Calculated properties

When MgTiRhTl in F-43m is calculated with PET-OMat-S+D3(BJ) (machine-learned potential), the shear modulus (Hill average) is 25.45 GPa, the Young's modulus (Hill average) is 71.58 GPa, the elastic constant C11 is 136.8 GPa, the elastic constant C12 is 122.6 GPa, the elastic constant C44 is 55.45 GPa and the Poisson's ratio (Hill average) is 0.406. We ran SevenNet-0 (machine-learned potential) on ZnY2F8 in C2/m and found that its lowest optical phonon at the zone centre (negative if imaginary) is 96.32 cm⁻¹.